DFT results

r²SCAN shifted to the HSE06 gap gives B5LaO10Zn [P21/c, No. 14] a static refractive index n(0) of 1.74, a high-frequency dielectric constant ε_∞ of 3.02, a refractive index at 589 nm of 1.75, a Δn(λ → ∞) of 0.034, a birefringence at a wavelength of 589 nm of 0.036 and an Abbe number V_d of 77.